crystal  method  remark  defect segregation energy with respect to bulk Al₃Sc (negative = bound) [eV]
diffusion of the interstitial N along the Σ3 (112)[1-10] symmetric tilt grain boundary in L12 Al3Sc  r2SCAN meta-GGA  not checked against measurements  -0.98